ωB97X-D3(BJ) gives the transition state of the gas-phase abstraction Cu(Me-amd) + O → Cu(CH3NC(CH3)NCH2) + OH (triplet path; Me-amd: N,N'-dimethylacetamidinate) a distance between the C and H atoms of the bond being broken of 1.31 Å, a Mayer bond order of the breaking C–H bond of 0.60, a length of the forming O–H bond of 1.28 Å and an O–H Mayer bond order (forming bond) of 0.41. ωB97X-D3(BJ) gives the product complex of the gas-phase abstraction Ta(CH3)3Cl2 + CF3 → Ta(CH2)(CH3)2Cl2 + CHF3 (doublet) a distance between the C and H atoms whose bond is broken in the reaction of 3.74 Å, a Mayer bond order of the reaction's scissile C–H bond of 0.00, a C-H internuclear distance for the bond formed in going from reactants to products of 1.10 Å and a Mayer bond order of the C–H bond formed in the reaction of 0.99. ωB97X-D3(BJ) gives the Ta(CH3O)4(HCHO)···H2O product complex formed by gas-phase abstraction from Ta(CH3O)5 by OH (doublet) a distance between the C and H atoms whose bond is broken in the reaction of 2.10 Å, a Mayer bond order of the reaction's scissile C–H bond of 0.16, an O-H internuclear distance for the bond formed in going from reactants to products of 0.98 Å and a Mayer bond order of the O–H bond formed in the reaction of 0.90. ωB97X-D3(BJ) predicts that the transition state of the gas-phase abstraction Ir(EtCp)(CO)2 + O → Ir(cyclo[C(CHCH3)CHCHCHCH])(CO)2 + OH (triplet path) has a distance between the C and H atoms of the bond being broken of 1.29 Å, a Mayer bond order of the breaking C–H bond of 0.54, a length of the forming O–H bond of 1.22 Å and an O–H Mayer bond order (forming bond) of 0.46.